r2SCAN run on Co1 La8 Pt2 [C2/m, no. 12] finished: shortest La–Co bond length = 2.65 Å, shortest La–Pt bond length = 2.98 Å
r2SCAN+U run on F12 Mn4 Rb3 [Im-3m, no. 229] finished: C_abs/V of a small sphere in water (400–700 nm) = 0.37 μm²/μm³, C_abs/V of a small sphere in water (700–1350 nm) = 6.3 μm²/μm³
r2SCAN run on At1 O7 Sr3 [Cm, no. 8] finished: density of states effective mass for electrons = 0.38 mₑ, N_c at 300 K = 6e+18 cm^-3, splitting between the lowest CB and the next like-spin CB = 0.62 eV, exchange splitting between the conduction band minima of the two spin channels = 0.11 eV, effective mass (holes) = 5.0 mₑ, hole DOS effective mass = 2.9 mₑ
r2SCAN run on B4 Pu1 Tc1 [Pbam, no. 55] finished: mean atomic volume = 10.4 Å³/atom
r2SCAN run on Rh4 Sc1 Sn6 [I-42m, no. 121] finished: CIELAB lightness = 76, color coordinate a* = -3, b* = 0.00, CIE 1976 a,b chroma = 3
r2SCAN run on Ge2 Mo1 Pt2 Si1 [Pmc2₁, no. 26] finished: ρλ figure of merit along the worst transport axis = 44.5 ×10⁻¹⁶ Ω m²
r2SCAN+rVV10 run on Bi1 Se4 Sr3 [I4/mmm, no. 139] finished: DOS(E_F) (with SOC) = 0.11 per eV per atom
HSE06 run on Cu1 O3 P1 [Pbcm, no. 57] finished: theoretical band gap = 3.37 eV
r2SCAN run on Ho5Ir2O12 [C2/m] finished: shortest Ir–O bond length = 1.95 Å, shortest Ho–O bond length = 2.27 Å
r2SCAN+rVV10 shifted to the HSE06 gap run on C₁₂H₁₀ClF₃O₃ [P-1, no. 2] finished: static refractive index n(0) = 1.70, clamped-ion dielectric permittivity ε(∞) = 2.88, refractive index at a wavelength of 589 nm = 1.75, double refraction at long wavelengths = 0.298, Δn at 589 nm = 0.366, Abbe number = 18
r2SCAN run on As1 Ge3 Sc8 Te4 [R-3m, no. 166] finished: mean atomic volume = 23.2 Å³/atom
r2SCAN run on Ba3 Ga2 Sn2 [Immm, no. 71] finished: mean atomic volume = 35.1 Å³/atom